Simulation summary

With HSE06, we obtain for the cadmium–manganese complex (CdGa–MnGa) in gallium(III) nitride (charge +1, spin 1, about Cs symmetry, nucleus: Ga with 4 N at 1.93 to 2.04 Å, 3.18 Å from the atom with the most spin) (remark: the isotropic part lacks core polarization) a principal ⁶⁹Ga hyperfine value (smallest in size) of 23.2 MHz, a principal ⁶⁹Ga hyperfine value (middle in size) of 23.4 MHz and a principal ⁶⁹Ga hyperfine value (largest in size) of 27.6 MHz.